{"formula": "ZrV4Ru5", "sg": "P4/mmm", "xc": "OFR2", "calculated band gap E_g [eV]": 0.00}
{"formula": "Ta3Mo", "sg": "Pmma", "xc": "r2SCAN+SOC", "average volume per atom [A^3/atom]": 17.3}